Simulation summary

Formula; System; Theory; Si–N distance to the leaving group [Å]; abs(ν_imag) [cm-1]
third transition state in the aqueous cleavage of the Si-N bond of Si(NH2)F2-NHSiH3 (a cluster model of silicon nitride) by water; "3 further explicit waters, in pure water, associative path; at this point: 2 H transfers"; B3LYP-D4/C-PCM; 1.729; 723